DFT results

Compound; Method; Work of separation [J/m^2]; Minimum atom–atom distance between film and substrate [angstrom]; Interfacial contact potential [eV]
I4/mmm In(101) on I41md NbP(101), fit 3; r²SCAN+rVV10; 1.85; 2.83; -0.601